Computed values

Ba₂LaTaO₆ (space group R3̄, #148), +1.5% axial strain in the [11̄00] direction by BEEF-vdW (remark: doubtful) -> conduction-band effective mass 0.87 m_e